Relaxed structures from a DFT study of Ga on Si's site near the interface of Si4O5N2 on Si(001)

They can include metastable forms and reference structures, such as a clean host or a free molecule. Learned potentials proposed many of the starting structures, and made any amorphous part.

A periodic cell (GaH6N22O54Si153, charge +1), relaxed in r2SCAN:
236
Lattice="11.5491 0 0 0 11.5491 0 -0.5436 -0.5228 28.8671" pbc="T T T"
O 10.894 7.409 0.164
O 3.289 11.34 0.32
O 0.389 11.385 0.3
Si 10.303 11.395 0.478
O 5.111 6.033 0.575
Si 4.553 7.553 0.644
Si 4.932 11.253 0.61
Si 9.068 3.452 0.664
Si 5.084 3.299 0.777
Si 2.071 3.574 0.765
O 9.904 4.75 0.995
Si 2.265 7.606 1.038
Si 9.468 7.601 1.014
Si 1.841 11.368 1.129
O 5.579 8.084 1.796
Si 9.52 1.602 1.983
Si 5.473 5.237 2.001
Si 9.561 9.665 2.007
Si 5.437 1.478 2.104
Si 1.835 5.566 2.099
Si 1.853 1.813 2.298
Si 9.56 5.761 2.344
Si 5.537 9.668 2.271
Si 1.822 9.444 2.389
Si 7.493 1.7 3.322
Si 7.454 5.565 3.355
Si 7.605 9.666 3.401
Si 11.382 1.886 3.481
Si 3.705 5.581 3.541
Si 11.36 9.495 3.545
Si -0.035 5.652 3.573
Si 3.71 1.723 3.677
Si 3.703 9.573 3.739
Si 7.509 3.657 4.749
Si 7.541 7.593 4.68
Si 11.368 -0.082 4.834
Si 7.561 -0.089 4.868
Si 3.718 3.699 4.937
Si 11.39 3.74 4.915
Si 3.735 7.534 4.895
Si 11.401 7.581 4.908
Si 3.661 11.438 5.076
Si 9.474 -0.095 6.221
Si 5.658 3.683 6.236
Si 9.418 3.712 6.193
Si 1.79 7.573 6.24
Si 5.684 7.558 6.185
Si 9.419 7.551 6.163
Si 1.689 -0.098 6.282
Si 1.77 3.698 6.269
Si 5.654 11.421 6.27
Si 9.446 9.491 7.537
Si 1.744 1.795 7.638
Si 5.641 1.777 7.614
Si 9.46 1.804 7.595
Si 1.762 5.647 7.602
Si 5.666 5.638 7.566
Si 9.426 5.644 7.561
Si 1.739 9.503 7.578
Si 5.644 9.471 7.577
Si 3.697 1.765 8.942
Si 3.715 5.645 8.932
Si 11.365 5.643 8.94
Si 3.677 9.505 8.899
Si 7.551 9.499 8.941
Si 11.369 9.494 8.92
Si 7.546 1.768 8.965
Si 11.377 1.788 8.973
Si 7.544 5.642 8.968
Si -0.165 -0.152 10.325
Si 3.681 -0.157 10.301
Si 7.534 -0.149 10.341
Si -0.166 3.705 10.304
Si 3.697 3.689 10.274
Si 7.53 3.692 10.288
Si -0.167 7.596 10.287
Si 3.671 7.603 10.274
Si 7.541 7.59 10.302
Si 1.78 3.665 11.642
Si 5.609 3.693 11.638
Si 9.444 3.651 11.624
Si 9.472 7.614 11.644
Si 5.592 7.668 11.626
Si 1.776 -0.165 11.693
Si 5.578 -0.15 11.68
Si 9.466 -0.147 11.695
Si 1.754 7.565 11.666
Si 9.485 5.619 12.847
Si 5.543 5.699 12.853
Si 5.573 1.768 13.024
Si 1.76 5.59 12.968
Si 1.754 1.761 13.063
Si 9.448 1.77 13.061
Si 1.808 9.47 13.086
Si 5.622 9.531 13.122
Si 9.454 9.503 13.086
Si 7.519 5.779 14.045
Si -0.212 5.435 14.248
Si 3.699 5.672 14.309
Si -0.18 1.711 14.44
Si 7.486 1.73 14.386
Si 3.684 1.817 14.436
Si -0.147 9.426 14.405
Si 3.716 9.464 14.53
Si 7.561 9.633 14.523
Si 7.327 3.862 15.286
Si -0.127 7.362 15.518
Si 7.524 7.553 15.589
Si 3.615 3.806 15.748
Si -0.187 -0.229 15.813
Si 3.743 -0.095 15.812
Si -0.265 3.611 15.834
Si 3.734 7.474 15.864
Si 7.621 -0.006 16.061
Si 9.065 3.853 16.746
Si 5.623 4.448 16.802
Si 9.481 7.078 16.758
Si 5.772 6.801 16.943
Si 1.686 6.86 16.903
Si 1.753 0.206 17.003
H 1.736 1.704 17.001
Si 1.701 4.365 17.057
Si 5.58 -0.039 17.314
N 9.279 5.425 17.4
Si 9.674 -0.034 17.481
O 8.302 2.756 17.779
O 1.375 7.811 18.208
O 5.363 10.113 18.212
O 6.044 3.958 18.348
N 5.645 1.348 18.43
N 9.755 7.632 18.393
O 9.446 10.232 18.449
O 1.973 3.718 18.549
O 6.255 6.983 18.505
O 10.229 1.104 18.556
Si 6.899 2.6 18.608
Si 9.683 6.009 18.934
Si 1.839 -0.046 19.326
Si 9.363 8.929 19.399
O 11.109 5.44 19.455
N 3.551 -0.105 19.609
O 3.414 8.66 19.554
Si 4.42 9.938 19.55
Si 1.805 8.365 19.653
Si 4.529 1.321 19.788
N 1.036 1.487 19.945
Si 7.113 7.066 19.878
Si 1.907 3.041 20.026
N 7.781 8.665 20.009
N 1.164 9.983 19.955
Si 10.862 1.307 20.056
O 7.4 2.316 20.112
N 8.463 5.933 20.108
N 3.47 2.527 20.567
O 1.338 7.108 20.664
O 10.362 8.999 20.726
O 7.551 -0.303 20.811
Si 0.427 5.708 20.806
O 5.399 9.706 20.818
O 10.63 -0.026 20.94
O 10.133 2.481 20.913
H 6.128 6.835 20.936
O 1.307 4.301 20.97
Si 7.004 9.744 21.068
Si -0.09 10.149 21.114
Si 7.033 1.182 21.235
N 5.354 1.158 21.343
Si 8.992 5.652 21.709
N 10.725 5.881 22.021
H 2.893 0.518 22.081
Si 3.864 1.615 22.064
O 8.583 4.168 22.194
Si 9.214 2.688 22.257
O 7.97 1.655 22.464
O 8.093 6.694 22.567
O 7.307 9.272 22.607
O 0.652 10.198 22.561
Si 7.225 7.819 23.316
O 5.637 7.422 23.371
O 3.919 2.055 23.64
O 10.1 2.535 23.587
H 1.342 4.904 23.673
Si 10.924 6.192 23.705
Si 0.974 10.835 24.031
O 10.724 7.771 24.075
O 2.414 -0.016 24.346
O -0.153 0.395 24.27
H 7.044 4.409 24.349
N 0.855 5.544 24.286
O 3.223 8.136 24.307
O 9.64 5.534 24.481
Si 4.691 7.537 24.674
Si 10.493 1.595 24.832
Si 3.526 1.038 24.886
N 7.821 7.749 24.93
N 0.85 9.498 25.087
N 7.092 4.96 25.197
Si 8.376 6.093 25.332
Si 10.87 8.795 25.327
O 4.835 0.213 25.377
O 4.568 6.055 25.384
O 9.748 9.945 25.436
Si 2.193 8.563 25.51
O 9.202 0.956 25.605
N 5.363 8.627 25.822
O -0.207 2.463 25.86
Si 1.34 5.658 25.929
Si 7.045 8.838 26.032
N 7.245 10.563 26.012
O 3.022 1.95 26.132
Si 5.705 5.18 26.171
O 1.874 7.143 26.228
Si 8.867 11.052 26.232
O 2.345 4.444 26.385
Si 5.867 -0.109 26.6
O 2.95 9.457 26.613
O 10.85 8.008 26.734
N 5.033 3.711 26.782
Si 3.337 3.303 26.992
N 0.005 5.426 26.969
N 8.857 6.161 26.972
Ga -0.127 3.627 27.149
O 6.386 1.294 27.217
Si 4.421 9.113 27.158
Si 10.437 6.603 27.43
O 6.281 6.019 27.455
O 7.431 8.39 27.557
O 9.181 -0.489 27.844
Si 5.987 2.725 27.858
N 5.08 10.537 27.874
Si 7.608 6.811 27.965
O 4.311 7.892 28.192
O 7.493 3.253 28.353
H 1.199 7.293 28.546
O 0.222 2.809 28.68
N 3.031 3.007 28.699

A periodic cell (GaH6N22O54Si153, net moment 1 μB), relaxed in r2SCAN:
236
Lattice="11.5491 0 0 0 11.5491 0 -0.5436 -0.5228 28.8671" pbc="T T T"
O 10.918 7.37 0.212
O 0.388 11.353 0.35
O 3.306 11.331 0.355
Si 10.292 11.447 0.488
Si 2.201 3.444 0.609
O 5.173 6.039 0.61
Si 4.953 11.273 0.623
Si 9.282 3.877 0.653
Si 4.574 7.543 0.655
Si 5.231 3.306 0.821
Si 9.464 7.454 1.021
Si 2.267 7.561 1.008
Si 1.845 11.349 1.14
Si 9.536 1.794 1.848
O 5.555 8.095 1.839
Si 1.758 5.474 1.982
Si 9.524 9.594 1.968
Si 5.492 1.479 2.149
Si 5.464 5.252 2.058
Si 1.853 1.81 2.295
Si 9.311 5.55 2.302
Si 5.526 9.677 2.304
Si 1.809 9.394 2.385
Si 7.576 1.717 3.295
Si 11.343 1.855 3.422
Si 11.382 5.553 3.416
Si 7.603 9.669 3.413
Si 3.604 5.543 3.485
Si 7.343 5.637 3.48
Si 11.321 9.465 3.508
Si 3.713 1.709 3.66
Si 3.67 9.559 3.747
Si 7.469 7.638 4.745
Si 7.479 3.656 4.757
Si 11.344 7.496 4.807
Si 11.356 11.444 4.798
Si 7.567 -0.062 4.851
Si 3.688 3.688 4.925
Si 11.364 3.709 4.867
Si 3.681 7.495 4.872
Si 3.644 11.429 5.078
Si 9.397 7.537 6.141
Si 9.469 -0.106 6.208
Si 1.733 3.68 6.24
Si 5.628 3.671 6.23
Si 9.404 3.701 6.172
Si 1.72 7.536 6.185
Si 5.611 7.562 6.204
Si 1.658 -0.114 6.263
Si 5.65 11.417 6.253
Si 9.41 5.631 7.543
Si 1.701 9.472 7.542
Si 9.437 9.477 7.52
Si 1.714 1.782 7.62
Si 5.609 1.768 7.609
Si 9.445 1.795 7.581
Si 1.732 5.628 7.578
Si 5.631 5.626 7.561
Si 5.599 9.478 7.578
Si 3.665 1.752 8.933
Si 7.525 1.758 8.949
Si 3.683 5.633 8.919
Si 7.523 5.631 8.95
Si 11.343 5.633 8.927
Si 3.632 9.495 8.887
Si 7.529 9.484 8.918
Si 11.348 9.484 8.909
Si 11.354 1.779 8.965
Si -0.182 -0.162 10.315
Si 3.646 -0.167 10.294
Si 7.514 -0.162 10.322
Si -0.183 3.698 10.296
Si 3.67 3.679 10.265
Si 7.511 3.683 10.276
Si -0.181 7.584 10.274
Si 3.648 7.591 10.259
Si 7.523 7.577 10.284
Si 9.427 3.644 11.617
Si 1.76 3.659 11.641
Si 5.587 3.687 11.629
Si 9.455 7.603 11.629
Si 5.573 7.657 11.611
Si 1.751 -0.173 11.694
Si 5.556 -0.163 11.666
Si 9.446 -0.158 11.682
Si 1.737 7.555 11.657
Si 9.472 5.612 12.842
Si 5.527 5.695 12.849
Si 5.555 1.76 13.014
Si 1.745 5.586 12.966
Si 1.736 1.754 13.061
Si 9.434 1.759 13.051
Si 1.797 9.455 13.079
Si 5.607 9.519 13.111
Si 9.439 9.49 13.072
Si 7.507 5.776 14.043
Si -0.225 5.431 14.252
Si 3.685 5.674 14.311
Si -0.196 1.703 14.44
Si 7.472 1.725 14.38
Si 3.666 1.809 14.435
Si -0.16 9.407 14.392
Si 3.704 9.454 14.528
Si 7.548 9.619 14.514
Si 7.322 3.859 15.284
Si -0.135 7.356 15.527
Si 7.524 7.545 15.595
Si 3.601 3.805 15.741
Si -0.191 -0.252 15.794
Si 3.726 -0.106 15.811
Si -0.275 3.605 15.836
Si 3.729 7.471 15.878
Si 7.61 -0.02 16.049
Si 9.058 3.853 16.755
Si 5.612 4.446 16.792
Si 9.481 7.074 16.784
Si 1.676 6.874 16.927
Si 1.736 0.173 17.015
H 1.713 1.671 17.009
Si 5.777 6.797 16.959
Si 1.694 4.368 17.063
Si 5.569 -0.05 17.309
N 9.286 5.419 17.421
Si 9.672 -0.062 17.456
O 8.287 2.746 17.769
O 1.361 7.837 18.223
O 5.358 10.102 18.206
O 6.028 3.95 18.334
N 5.63 1.339 18.414
N 9.77 7.627 18.414
O 9.45 10.22 18.445
O 10.251 1.098 18.487
O 1.978 3.706 18.541
O 6.288 6.956 18.513
Si 6.881 2.591 18.595
Si 9.704 6.001 18.959
Si 1.834 -0.06 19.35
Si 9.376 8.929 19.421
O 11.138 5.446 19.468
N 3.549 -0.115 19.601
O 3.41 8.657 19.551
Si 4.422 9.929 19.552
Si 1.801 8.368 19.682
Si 4.523 1.311 19.785
N 1.036 1.484 19.929
Si 7.138 7.047 19.9
Si 10.855 1.318 20
Si 1.914 3.034 20.024
N 7.79 8.655 20.013
N 1.173 9.985 20.026
O 7.371 2.315 20.098
N 8.493 5.921 20.136
N 3.477 2.52 20.558
O 1.361 7.1 20.676
O 7.544 -0.308 20.784
O 10.09 2.507 20.791
Si 0.449 5.7 20.833
O 10.364 9.027 20.754
O 5.405 9.692 20.812
O 10.6 -0.006 20.886
H 6.139 6.816 20.943
O 1.322 4.287 20.966
Si 7.011 9.737 21.071
Si 7.024 1.173 21.221
Si -0.105 10.195 21.166
N 5.347 1.134 21.332
Si 9.031 5.649 21.75
N 10.765 5.879 22.049
H 2.87 0.541 22.08
Si 3.87 1.611 22.07
Si 9.239 2.658 22.195
O 8.634 4.153 22.212
O 7.967 1.66 22.43
O 8.116 6.711 22.558
O 7.332 9.281 22.604
O 0.569 10.357 22.636
Si 7.258 7.829 23.333
O 10.218 2.346 23.409
O 5.672 7.441 23.374
O 3.97 2.045 23.637
Si 10.988 6.157 23.751
H 1.161 4.618 23.852
O 10.822 7.732 24.141
Si 1.024 10.894 24.132
N 0.905 5.481 24.318
O 3.279 8.148 24.312
O 2.53 -0.052 24.351
H 7.138 4.364 24.39
O 9.652 5.525 24.446
O 0.041 0.517 24.578
Si 4.736 7.534 24.691
Si 3.597 1.045 24.912
Si 10.498 1.674 24.857
N 7.862 7.763 24.934
N 0.906 9.501 25.105
N 7.143 4.972 25.197
Si 8.427 6.099 25.34
O 4.925 0.265 25.42
O 4.629 6.05 25.38
Si 10.936 8.785 25.379
O 9.804 9.935 25.423
O 9.204 0.937 25.532
Si 2.24 8.547 25.517
O 11.012 2.842 25.766
N 5.407 8.628 25.841
Si 1.382 5.602 25.988
N 7.29 10.568 26.034
O 3.07 1.968 26.129
Si 7.089 8.846 26.05
Si 5.759 5.169 26.177
O 1.896 7.125 26.191
Si 8.921 11.052 26.214
O 2.504 4.495 26.411
O 2.991 9.437 26.634
Si 5.946 -0.071 26.652
N 5.124 3.696 26.806
O 10.906 8.03 26.802
Si 3.422 3.305 27.01
N 8.926 6.199 26.96
N 0.093 5.414 27.053
Si 4.467 9.119 27.174
O 6.49 1.308 27.303
Ga -0.381 3.626 27.354
O 6.322 6.056 27.432
Si 10.518 6.585 27.466
O 7.479 8.404 27.572
O 9.254 -0.478 27.818
Si 6.124 2.776 27.918
N 5.114 10.554 27.897
Si 7.662 6.814 27.95
O 0.746 2.512 28.241
O 4.356 7.913 28.232
O 7.516 3.428 28.422
H 1.232 7.351 28.526
N 3.227 2.993 28.738
O 10.037 3.778 28.745

A periodic cell (GaH6N22O54Si153, charge -1), relaxed in r2SCAN:
236
Lattice="11.5491 0 0 0 11.5491 0 -0.5436 -0.5228 28.8671" pbc="T T T"
O 10.913 7.361 0.191
O 0.411 11.367 0.338
O 3.308 11.338 0.351
Si 9.242 3.815 0.475
Si 10.317 11.453 0.513
O 5.118 6.031 0.584
Si 4.95 11.267 0.646
Si 4.568 7.552 0.654
Si 5.009 3.254 0.819
Si 2.076 3.546 0.754
Si 9.47 7.477 1.026
Si 2.271 7.597 1.033
Si 1.855 11.374 1.158
Si 9.576 1.817 1.812
O 5.567 8.074 1.835
Si 5.43 5.209 2.009
Si 9.555 9.606 1.974
Si 1.797 5.546 2.072
Si 5.462 1.467 2.159
Si 9.419 5.494 2.168
Si 1.871 1.815 2.333
Si 5.542 9.663 2.291
Si 1.822 9.431 2.394
Si 7.589 1.723 3.253
Si 11.351 1.853 3.435
Si 7.404 5.57 3.354
Si 11.397 5.572 3.439
Si 7.621 9.65 3.399
Si 3.657 5.573 3.527
Si 11.339 9.462 3.527
Si 3.72 1.695 3.705
Si 3.697 9.561 3.75
Si 7.501 3.649 4.723
Si 7.5 7.579 4.674
Si 7.574 -0.065 4.819
Si 11.348 7.503 4.822
Si 11.358 11.447 4.802
Si 3.708 3.691 4.933
Si 11.378 3.708 4.867
Si 3.706 7.514 4.893
Si 3.655 11.416 5.099
Si 9.396 7.526 6.133
Si 9.467 -0.112 6.199
Si 1.747 3.683 6.243
Si 5.656 3.673 6.221
Si 9.412 3.699 6.164
Si 1.733 7.533 6.193
Si 5.657 7.547 6.184
Si 5.673 11.409 6.249
Si 1.663 11.425 6.271
Si 9.416 5.626 7.542
Si 1.705 9.466 7.548
Si 9.434 9.47 7.512
Si 1.725 1.778 7.618
Si 5.631 1.764 7.598
Si 9.451 1.79 7.572
Si 1.745 5.627 7.583
Si 5.655 5.623 7.558
Si 5.632 9.463 7.566
Si 3.682 1.749 8.923
Si 7.539 1.754 8.949
Si 3.701 5.629 8.917
Si 11.352 5.628 8.927
Si 3.652 9.486 8.873
Si 7.543 9.479 8.927
Si 11.349 9.476 8.907
Si 11.363 1.775 8.959
Si 7.537 5.627 8.956
Si -0.178 -0.168 10.311
Si 3.662 -0.175 10.283
Si 7.525 -0.165 10.325
Si -0.177 3.691 10.294
Si 3.685 3.673 10.261
Si 7.523 3.677 10.278
Si -0.178 7.58 10.277
Si 3.661 7.59 10.259
Si 7.535 7.574 10.293
Si 9.436 3.639 11.619
Si 1.77 3.653 11.634
Si 5.599 3.68 11.628
Si 9.464 7.599 11.639
Si 5.583 7.654 11.614
Si 1.763 -0.178 11.684
Si 5.565 -0.167 11.664
Si 9.456 -0.161 11.687
Si 1.746 7.553 11.656
Si 9.479 5.605 12.846
Si 5.537 5.687 12.848
Si 5.564 1.754 13.014
Si 1.753 5.579 12.962
Si 1.744 1.749 13.057
Si 9.441 1.756 13.056
Si 1.8 9.457 13.08
Si 5.615 9.518 13.114
Si 9.448 9.49 13.081
Si 7.513 5.768 14.044
Si -0.217 5.426 14.249
Si 3.694 5.663 14.306
Si -0.188 1.702 14.439
Si 7.478 1.719 14.383
Si 3.675 1.806 14.43
Si -0.154 9.413 14.404
Si 3.71 9.453 14.526
Si 7.554 9.619 14.521
Si 7.326 3.852 15.288
Si -0.131 7.351 15.525
Si 7.527 7.54 15.592
Si 3.609 3.798 15.744
Si -0.19 -0.24 15.812
Si 3.736 -0.104 15.81
Si -0.27 3.602 15.836
Si 3.734 7.464 15.866
Si 7.617 -0.018 16.062
Si 9.061 3.847 16.755
Si 5.618 4.441 16.797
Si 9.483 7.067 16.776
Si 5.776 6.794 16.95
Si 1.685 6.854 16.91
Si 1.747 0.191 17.009
H 1.73 1.689 17.005
Si 1.699 4.355 17.062
Si 5.573 -0.045 17.314
N 9.28 5.414 17.419
Si 9.675 -0.048 17.484
O 8.294 2.745 17.781
O 1.377 7.808 18.214
O 5.354 10.104 18.207
O 6.035 3.95 18.344
N 5.637 1.339 18.431
N 9.763 7.623 18.409
O 6.272 6.973 18.508
O 9.458 10.217 18.453
O 10.23 1.091 18.556
Si 6.889 2.592 18.609
O 1.976 3.704 18.55
Si 9.685 5.999 18.957
Si 1.835 -0.057 19.336
Si 9.375 8.922 19.418
O 11.113 5.437 19.475
N 3.548 -0.114 19.61
O 3.414 8.652 19.557
Si 4.419 9.931 19.552
Si 1.803 8.356 19.666
Si 4.525 1.312 19.798
N 1.035 1.478 19.945
Si 7.121 7.062 19.893
Si 1.907 3.034 20.034
N 7.787 8.665 20.013
N 1.166 9.974 19.971
Si 10.86 1.299 20.062
O 7.384 2.32 20.113
N 8.467 5.931 20.128
N 3.471 2.52 20.571
O 1.342 7.099 20.67
O 10.373 9.001 20.744
O 7.549 -0.297 20.795
Si 0.424 5.7 20.838
O 5.404 9.704 20.811
O 10.636 -0.033 20.948
O 10.118 2.477 20.895
H 6.119 6.839 20.935
O 1.303 4.287 20.972
Si 7.01 9.748 21.071
Si 7.033 1.184 21.24
Si -0.076 10.149 21.15
N 5.352 1.148 21.346
Si 8.993 5.66 21.744
N 10.726 5.886 22.045
H 2.884 0.526 22.088
Si 3.867 1.612 22.082
O 8.588 4.164 22.195
Si 9.226 2.684 22.266
O 7.972 1.656 22.461
O 8.076 6.722 22.553
O 7.313 9.291 22.605
O 0.681 10.219 22.583
Si 7.223 7.842 23.338
O 5.635 7.459 23.383
O 3.946 2.053 23.647
O 10.141 2.513 23.558
Si 10.934 6.178 23.747
H 1.049 4.592 23.874
O 10.783 7.756 24.123
Si 1.031 10.848 24.071
O -0.051 0.448 24.288
N 0.842 5.485 24.308
O 3.244 8.156 24.336
O 2.502 -0.043 24.367
H 7.084 4.366 24.434
O 9.596 5.55 24.45
Si 4.711 7.562 24.711
Si 3.571 1.057 24.928
Si 10.59 1.654 24.863
N 7.825 7.789 24.936
N 0.881 9.511 25.114
N 7.087 4.993 25.226
O 4.912 0.301 25.44
O 4.595 6.09 25.417
Si 8.372 6.122 25.354
Si 10.906 8.797 25.373
O 9.777 9.947 25.433
Si 2.203 8.541 25.544
O 9.307 0.967 25.611
O -0.122 2.614 25.793
N 5.386 8.68 25.834
Si 1.307 5.593 25.981
N 7.289 10.624 26.043
O 3.03 1.973 26.14
Si 7.069 8.896 26.051
Si 8.932 -0.469 26.25
Si 5.709 5.191 26.222
O 1.827 7.114 26.191
O 2.434 4.495 26.378
Si 5.939 -0.022 26.678
O 2.959 9.424 26.66
N 5.039 3.732 26.847
O 10.89 8.02 26.781
Si 3.337 3.324 27.021
N 0.004 5.369 27.03
N 8.876 6.244 26.964
Si 4.453 9.148 27.186
O 6.477 1.37 27.327
Ga -0.477 3.567 27.284
Si 10.476 6.586 27.449
O 6.293 6.084 27.46
O 7.443 8.444 27.573
O 9.248 11.04 27.847
O 9.413 3.367 27.929
N 5.101 10.584 27.901
Si 5.959 2.775 28
Si 7.628 6.858 27.971
O 4.363 7.93 28.232
H 1.214 7.318 28.544
O 0.325 2.687 28.652
N 3.016 3.004 28.715
O 7.147 3.487 28.835

A periodic cell (GaH6N22O54Si153, net moment 1 μB), relaxed in r2SCAN:
236
Lattice="11.5491 0 0 0 11.5491 0 -0.5436 -0.5228 28.8671" pbc="T T T"
O 10.911 7.359 0.19
O 3.308 11.343 0.372
O 0.407 11.369 0.356
Si 9.234 3.816 0.465
Si 10.31 11.456 0.507
O 5.118 6.029 0.59
Si 4.574 7.553 0.649
Si 4.954 11.276 0.638
Si 2.07 3.544 0.745
Si 5.004 3.249 0.806
Si 9.466 7.475 1.015
Si 2.274 7.595 1.027
Si 1.852 11.377 1.162
Si 9.571 1.82 1.819
O 5.572 8.08 1.83
Si 5.433 5.207 2.01
Si 9.547 9.603 1.977
Si 1.798 5.548 2.084
Si 5.467 1.474 2.166
Si 9.416 5.494 2.168
Si 5.544 9.663 2.299
Si 1.863 1.821 2.35
Si 1.819 9.421 2.403
Si 7.59 1.725 3.26
Si 11.344 1.854 3.439
Si 7.405 5.566 3.355
Si 11.393 5.565 3.436
Si 7.62 9.651 3.406
Si 3.659 5.562 3.528
Si 11.331 9.468 3.524
Si 3.721 1.693 3.706
Si 3.693 9.557 3.752
Si 7.5 3.65 4.731
Si 7.502 7.577 4.676
Si 7.577 -0.064 4.826
Si 11.352 7.501 4.822
Si 11.357 11.445 4.811
Si 3.707 3.688 4.944
Si 11.374 3.711 4.876
Si 3.71 7.506 4.896
Si 3.657 11.41 5.105
Si 9.397 7.526 6.131
Si 9.466 -0.111 6.206
Si 1.745 3.68 6.247
Si 5.658 3.67 6.226
Si 9.411 3.698 6.169
Si 1.734 7.531 6.191
Si 5.66 7.545 6.184
Si 1.663 11.426 6.274
Si 5.675 11.41 6.253
Si 9.419 5.627 7.542
Si 1.711 9.464 7.549
Si 9.438 9.468 7.512
Si 1.727 1.777 7.623
Si 5.631 1.764 7.604
Si 9.454 1.791 7.578
Si 1.746 5.625 7.585
Si 5.653 5.622 7.56
Si 5.634 9.462 7.567
Si 3.683 1.748 8.927
Si 3.701 5.63 8.919
Si 11.353 5.629 8.928
Si 3.656 9.484 8.874
Si 7.545 9.478 8.926
Si 11.351 9.475 8.906
Si 7.54 1.753 8.952
Si 11.363 1.773 8.963
Si 7.538 5.628 8.954
Si -0.174 -0.169 10.311
Si 3.664 -0.176 10.284
Si 7.528 -0.166 10.325
Si -0.174 3.692 10.294
Si 3.685 3.674 10.261
Si 7.524 3.679 10.276
Si -0.174 7.58 10.276
Si 3.663 7.589 10.259
Si 7.536 7.573 10.29
Si 9.438 3.639 11.616
Si 1.771 3.654 11.635
Si 5.6 3.681 11.626
Si 9.466 7.601 11.637
Si 5.585 7.654 11.615
Si 1.765 -0.179 11.685
Si 5.568 -0.167 11.664
Si 9.459 -0.162 11.685
Si 1.748 7.554 11.657
Si 9.48 5.606 12.842
Si 5.536 5.687 12.846
Si 5.566 1.755 13.012
Si 1.754 5.581 12.961
Si 1.746 1.749 13.055
Si 9.443 1.756 13.053
Si 1.803 9.457 13.081
Si 5.617 9.518 13.113
Si 9.45 9.49 13.079
Si 7.515 5.769 14.042
Si -0.216 5.427 14.248
Si 3.694 5.665 14.306
Si -0.186 1.702 14.438
Si 7.481 1.719 14.381
Si 3.677 1.807 14.429
Si -0.153 9.414 14.404
Si 3.712 9.454 14.526
Si 7.556 9.621 14.519
Si 7.327 3.853 15.284
Si -0.129 7.352 15.523
Si 7.528 7.542 15.588
Si 3.611 3.798 15.742
Si -0.187 -0.239 15.811
Si 3.737 -0.103 15.809
Si -0.267 3.603 15.834
Si 3.735 7.465 15.866
Si 7.619 -0.016 16.06
Si 9.062 3.848 16.754
Si 5.621 4.443 16.796
Si 9.483 7.068 16.775
Si 5.777 6.797 16.949
Si 1.686 6.856 16.911
Si 1.749 0.192 17.009
H 1.73 1.691 16.997
Si 1.701 4.357 17.062
Si 5.574 -0.043 17.315
N 9.281 5.415 17.415
Si 9.678 -0.045 17.486
O 8.295 2.744 17.775
O 1.376 7.812 18.21
O 5.355 10.105 18.203
O 6.039 3.952 18.34
N 5.639 1.342 18.429
N 9.761 7.624 18.405
O 9.457 10.218 18.447
O 1.978 3.704 18.547
O 6.274 6.976 18.504
O 10.232 1.094 18.555
Si 6.892 2.593 18.609
Si 9.685 6.001 18.955
Si 1.837 -0.054 19.338
Si 9.375 8.924 19.415
O 11.114 5.439 19.471
N 3.55 -0.111 19.607
O 3.415 8.654 19.551
Si 4.42 9.933 19.55
Si 1.805 8.359 19.664
Si 4.527 1.315 19.798
N 1.037 1.48 19.944
Si 7.12 7.065 19.892
Si 1.908 3.036 20.033
N 7.787 8.667 20.011
N 1.168 9.977 19.969
Si 10.862 1.301 20.063
O 7.388 2.322 20.112
N 8.466 5.932 20.126
N 3.473 2.522 20.57
O 1.342 7.101 20.667
O 10.373 9.002 20.739
O 7.551 -0.295 20.793
Si 0.426 5.703 20.834
O 5.405 9.706 20.809
O 10.637 -0.031 20.947
O 10.121 2.48 20.895
H 6.117 6.842 20.932
O 1.304 4.29 20.969
Si 7.011 9.751 21.069
Si -0.076 10.15 21.147
Si 7.036 1.186 21.239
N 5.354 1.152 21.345
Si 8.992 5.661 21.741
N 10.726 5.888 22.041
H 2.888 0.528 22.087
Si 3.869 1.616 22.08
O 8.589 4.166 22.196
Si 9.228 2.687 22.265
O 7.976 1.657 22.461
O 8.076 6.72 22.555
O 7.313 9.292 22.604
O 0.678 10.214 22.582
Si 7.222 7.843 23.332
O 5.634 7.459 23.381
O 3.945 2.054 23.648
O 10.143 2.518 23.56
Si 10.933 6.179 23.741
H 1.069 4.608 23.859
O 10.778 7.756 24.123
Si 1.028 10.845 24.067
O -0.054 0.444 24.287
N 0.841 5.489 24.307
O 3.24 8.159 24.339
O 2.499 -0.046 24.367
H 7.075 4.374 24.425
O 9.6 5.549 24.453
Si 4.708 7.564 24.706
Si 3.567 1.054 24.921
Si 10.59 1.653 24.858
N 7.823 7.788 24.934
N 0.878 9.511 25.116
N 7.087 4.991 25.225
Si 8.371 6.122 25.347
O 4.908 0.3 25.441
O 4.591 6.093 25.418
Si 10.904 8.797 25.371
O 9.774 9.945 25.436
Si 2.199 8.542 25.545
O 9.305 0.97 25.611
O -0.117 2.603 25.799
N 5.384 8.681 25.833
Si 1.304 5.596 25.977
Si 7.068 8.895 26.046
N 7.288 10.624 26.045
O 3.029 1.967 26.141
Si 8.931 -0.466 26.243
Si 5.707 5.195 26.215
O 1.825 7.115 26.197
O 2.43 4.496 26.381
Si 5.939 -0.022 26.671
O 2.954 9.423 26.667
N 5.035 3.734 26.845
O 10.886 8.021 26.783
Si 3.334 3.322 27.007
N 0.003 5.368 27.031
N 8.872 6.242 26.962
Si 4.45 9.149 27.179
O 6.477 1.368 27.327
Ga -0.486 3.569 27.272
Si 10.472 6.586 27.443
O 6.287 6.08 27.463
O 7.438 8.444 27.573
O 9.25 -0.504 27.845
O 9.403 3.368 27.923
N 5.098 10.586 27.901
Si 5.956 2.775 27.988
Si 7.623 6.858 27.962
O 4.365 7.935 28.235
H 1.207 7.322 28.544
O 0.301 2.7 28.666
N 3.008 2.999 28.713
O 7.135 3.48 28.844
